DFT-HSE06 predicts that the (110) surface of TiRuPtAl (space group P4mm) (11.1 Å film) has a calculated VBM–CBM gap of 0.00 eV. mBEEF predicts that Sc substituting for Ti in Zr3TiWSi3 (space group P-6c2) (1 in 4) (remark: doubtful: it includes the strain energy of another functional's geometry) has a substitutional energy of 0.51 eV. DFT-r2SCAN gives the AgZn₄(0 0 1) surface (space group C2/m) (thickness t = 5.5 Å) a vacuum work function of 4.15 eV. DFT-r2SCAN predicts that F substituting for O (site 1 of 3) in La2Si2O7 (space group C2/m) (1 in 21) has an a of 7.334 Å, a b-axis lattice constant of 9.698 Å, a unit cell dimension c of 4.543 Å, an average distance from the dopant atom to the nearest neighboring atom of 1.655 Å and a relative variation of the volume per atom of -2.546 %. SOGGA predicts that BaCoGa₆ (space group P4/mmm) (remark: doubtful: it includes the strain energy of another functional's geometry) has an E_form of -0.35 eV per atom. DD-r2SCANH predicts that silicon-site vanadium (site 1 of 3) in GeSi₅C₅Sn (space group P3) (1 out of 15) has a calculated widest band gap in the vicinity of the Fermi level of 1.779 eV, a calculated energy gap between occupied and unoccupied states of 1.779 eV, a total magnetization of the cell of 1 μ_B and a maximum atom-resolved spin moment of 0.909 μ_B. DFT-PBEsol predicts that the (010) surface of InSn5 (space group Cmmm) (7.2 Å film) has a vacuum work function of 4.00 eV. DFT-HSE06 predicts that cobalt-site copper in ScCoIn₅ (space group P4/mmm) (1 out of 4) (remark: doubtful) has a substitutional energy of -0.20 eV. DFT (LDA) gives cobalt-site platinum (10-fold site) in Co₂Ni₂GeSi₃ (space group Pm) (1 out of 8) a D(E) averaged from about 0.4 eV below to about 0.4 eV above E_F of 0.343 states/eV per atom. DFT (LDA) gives the (010) surface of Sc2NiAs (space group Amm2) (3.7 Å film) a vacuum work function of 3.52 eV. DFT-PBEsol predicts that V₄Co₄Si₃Ge (space group P4̄3m) (remark: doubtful) has a harmonic average of the effective mass of holes over crystal directions of 0.684 mₑ. r2SCAN+SOC gives a neutral Sn interstitial in CaIrSn3 (space group I4mm) (25-atom cell, from the pure elements) (remark: doubtful: it includes the strain energy of another functional's geometry) a ΔE_f of 1.12 eV. GAM predicts that the PdAg₂F₅(1 1 0) surface (space group C2/c) (thickness t = 9.6 Å) (remark: doubtful: it includes the strain energy of another functional's geometry) has a surface energy per unit area of 0.26 J/m². DFT-PBEsol predicts that Hg substituting for Au in Ni4AuIn (space group F-43m) (1 in 4) (remark: not the ground state; doubtful) has a D(E) averaged from about 0.4 eV below to about 0.4 eV above E_F of 1.063 states/eV per atom. DFT-HSE06 gives LiNi₂Cu₉ (space group P3̄m1) a transverse sound velocity v_t of the polycrystalline aggregate of 2.357 km s⁻¹ and a Θ_D (elastic) of 346.8 K. DFT-HSE06 gives the Rb₂PtH₆(1 1 0) surface (space group Fm3̄m) (thickness t = 11.9 Å) a surface energy per unit area of 0.19 J/m².